Calculated properties

Q: What does r2SCAN give for the (Si(Hf)–V(O)) defect complex in baddeleyite-type hafnia (charge +2, at a 3-fold site of O and a 4-fold site of O, C1 symmetry, local vibrational mode: the highest of 2) (remark: may lie within the host's longitudinal optical band)?
A: The share of the mode's kinetic energy (on an O 1.67 Å from the defect's Si, the higher in share of 2 such) is 0.43, the share of the mode's kinetic energy (on an O 1.67 Å from the defect's Si, the lower in share of 2 such) is 0.23 and the share of the mode's kinetic energy (on the defect's Si) is 0.18.

Q: What does r2SCAN give for the (F(O)–Fᵢ) defect complex in α-quartz silica (charge 0, C1 symmetry, local vibrational mode: the 2nd highest of 2, in a phonon gap) (remark: may lie within the host's longitudinal optical band)?
A: The share of the mode's kinetic energy (on a Si 1.59 Å from the defect's F) is 0.36, the share of the mode's kinetic energy (on the defect's F with the longer distance to its nearest Si) is 0.36, the share of the mode's kinetic energy (on the defect's F with the shorter distance to its nearest Si) is 0.10, the share of the mode's kinetic energy (on a Si 1.58 Å from the defect's F) is 0.05 and the angle of the motion from the c axis (for the defect's F with the longer distance to its nearest Si) is 52 degrees.

Task: estimate the r2SCAN result for a N(Ga) center in gallium nitride (GaN) (charge +1, C3v symmetry, local vibrational mode: the 3rd highest of 5, mostly of atoms other than the defect's N, in a phonon gap).
Answer: share of the mode's kinetic energy (on an N 1.48 Å from the defect's N) 0.32, share of the mode's kinetic energy (on an N 1.49 Å from the defect's N) 0.32 and share of the mode's kinetic energy (on an N 1.51 Å from the defect's N) 0.31

Task: estimate the r2SCAN result for the (B(Si)–V(Si)) defect complex in silicon (Si) (charge 0, Cs symmetry, local vibrational mode: the 2nd highest of 2).
Answer: share of the mode's kinetic energy (on the defect's B) 0.78, share of the mode's kinetic energy (on a Si 2.03 Å from the defect's B, the highest in share of 3 such) 0.14, share of the mode's kinetic energy (on a Si 2.03 Å from the defect's B, the 2nd highest in share of 3 such) 0.04, share of the mode's kinetic energy (on a Si 2.03 Å from the defect's B, the 3rd highest in share of 3 such) 0.03 and angle of the motion from a ⟨111⟩ direction (for the defect's B) 19 degrees

Task: estimate the r2SCAN result for the (Cᵢ–Nᵢ) defect complex in 4H-silicon carbide (space group P6₃mc, #186) (4H polytype, charge +1, Cs symmetry, local vibrational mode: the 5th highest of 5, in a phonon gap).
Answer: share of the mode's kinetic energy (on the defect's N) 0.40, share of the mode's kinetic energy (on a nearby Si) 0.19, share of the mode's kinetic energy (on a Si 1.82 Å from the defect's N, the higher in share of 2 such) 0.04, share of the mode's kinetic energy (on a Si 1.82 Å from the defect's N, the lower in share of 2 such) 0.03, share of the mode's kinetic energy (on a Si 1.71 Å from the defect's C) 0.02 and angle of the motion from the c axis (for the defect's N) 31 degrees